Simulation summary

We ran PET-MAD-S 1.6 (machine-learned potential) on the (11-20) surface of NbMoRuC (space group P-6m2) (4.5 Å film) and found that its surface energy γ is 2.8 J m⁻².
We ran DFT (LDA) on a (010) slab of Y₆C₂NTe₃ (space group C2/m) (5.6 Å film) (remark: doubtful: it includes the strain energy of another functional's geometry) and found that its surface energy γ is 1.6 J m⁻².
We ran DFT-HSE06 on a (11-20) slab of CrMoCN (space group P3m1) (7.0 Å film) (remark: doubtful: it includes the strain energy of another functional's geometry) and found that its surface energy γ is 3.1 J m⁻².
When the (11-20) surface of Nb4GeC2Sb (space group P-6m2) (8.2 Å film) is calculated with vdW-DF2 (remark: doubtful: it includes the strain energy of another functional's geometry), the surface energy γ is 1.6 J m⁻².
When a (100) slab of yttrium platinum arsenide YPt₃As (space group I4mm) (4.0 Å film) is calculated with r2SCAN+SOC, the surface energy γ is 1.3 J m⁻².
When a (010) slab of molybdenum rhodium phosphide MoRhP (space group Pnma) (7.8 Å film) is calculated with DFT-r2SCAN, the surface energy γ is 2.6 J m⁻².
We ran SevenNet-l3i5 (machine-learned potential) on a (110) slab of barium iridium oxide Ba₂IrO₆ (space group Fm-3m) (11.4 Å film) and found that its surface energy γ is 0.3 J m⁻².
When the (100) surface of Zr2Ta3Ge4 (space group P21/c) (13.0 Å film) is calculated with MS-PBEl (remark: doubtful: it includes the strain energy of another functional's geometry), the surface energy γ is 1.7 J m⁻².
When the (100) surface of MgCdS2 (space group P-4m2) (18.3 Å film) is calculated with MACE-MPA-0 (machine-learned potential), the surface energy γ is 0.4 J m⁻².
We ran DFT (LDA) on a (001) slab of intermetallic MgZrRh (space group Pnma) (4.1 Å film) (remark: doubtful: it includes the strain energy of another functional's geometry) and found that its surface energy γ is 2.0 J m⁻².
We ran DFT-PBEsol on a (001) slab of calcium tantalum nitride Ca₃TaN₃ (space group Cmcm) (12.7 Å film) and found that its surface energy γ is 0.8 J m⁻².
When a (11-20) slab of Hf₄GeC₂Bi (space group P-6m2) (5.0 Å film) is calculated with DFT-r2SCAN, the surface energy γ is 1.9 J m⁻².
When a (001) slab of intermetallic Y₃Pt (space group Pnma) (16.1 Å film) is calculated with MACE-MPA-0 (machine-learned potential), the surface energy γ is 0.9 J m⁻².
We ran MACE-MPA-0+D3(BJ) (machine-learned potential) on a (010) slab of Bi₂Te₂Se (space group P2₁/m) (4.3 Å film) and found that its surface energy γ is 0.4 J m⁻².
We ran PET-OMat-S (machine-learned potential) on a (10-11) slab of titanium carbide Ti₄C (space group R-3m) (5.1 Å film) and found that its surface energy γ is 1.8 J m⁻².
When the (101) surface of V2MoO6 (space group P42/mnm) (8.1 Å film) is calculated with MACE-MPA-0 (machine-learned potential), the surface energy γ is 0.8 J m⁻².
We ran r2SCAN+D4 on a (010) slab of Al₂NP (space group Cm) (3.5 Å film) and found that its surface energy γ is 0.9 J m⁻².
When a (10-10) slab of cadmium mercury oxide Cd₂HgO₃ (space group R-3m) (3.9 Å film) is calculated with DFT (LDA) (remark: doubtful: it includes the strain energy of another functional's geometry), the surface energy γ is 1.2 J m⁻².
When the (110) surface of rock-salt SrS (space group Fm-3m) (8.4 Å film) is calculated with DFT-HSE06, the surface energy γ is 0.8 J m⁻².
When the (100) surface of Mg7In2Ga2 (space group C2/m) (10.3 Å film) is calculated with DFT-PBEsol, the surface energy γ is 0.8 J m⁻².
When a (101) slab of NiAlNO (space group P4/nmm) (15.6 Å film) is calculated with HSE12s (remark: doubtful: it includes the strain energy of another functional's geometry), the surface energy γ is 0.5 J m⁻².
When the (11-20) surface of HfTi2C2 (space group R-3m) (4.7 Å film) is calculated with DFT-r2SCAN, the surface energy γ is 3.0 J m⁻².
We ran DFT-PBEsol on the (100) surface of RaBe2P2 (space group I4/mmm) (9.4 Å film) and found that its surface energy γ is 0.9 J m⁻².
When the (100) surface of Ti2Ag (space group I4/mmm) (7.3 Å film) is calculated with DFT-HSE06 (remark: doubtful: it includes the strain energy of another functional's geometry), the surface energy γ is 2.1 J m⁻².
When a (010) slab of iridium copper boride IrCuB (space group Fdd2) (9.9 Å film) is calculated with DFT (LDA) (remark: doubtful: it includes the strain energy of another functional's geometry), the surface energy γ is 2.5 J m⁻².
We ran DFT-PBEsol on the (100) surface of RuPS (space group P21/c) (16.0 Å film) and found that its surface energy γ is 1.4 J m⁻².
When a (001) slab of intermetallic TiPd₈ (space group I4/mmm) (5.8 Å film) is calculated with MEAM (force field), the surface energy γ is 2.0 J m⁻².
When the (110) surface of Hf2MoPd (space group P4/mmm) (7.0 Å film) is calculated with HISS (remark: doubtful: it includes the strain energy of another functional's geometry), the surface energy γ is 2.3 J m⁻².
When a (10-10) slab of titanium molybdenum carbide TiMoC₂ (space group R-3m) (4.4 Å film) is calculated with DFT-PBEsol, the surface energy γ is 3.8 J m⁻².
When a (111) slab of calcium rhodium boride Ca₂Rh₆B (space group Fm-3m) (4.7 Å film) is calculated with PET-OMAD-S (machine-learned potential), the surface energy γ is 1.5 J m⁻².
We ran PET-OMat-S+D3(BJ) (machine-learned potential) on a (11-20) slab of hexagonal gadolinium sesquioxide (5.6 Å film) and found that its surface energy γ is 1.7 J m⁻².
We ran DFT-r2SCAN on a (110) slab of intermetallic Au₅CuBi₄ (space group I4) (6.1 Å film) (remark: doubtful) and found that its surface energy γ is 0.4 J m⁻².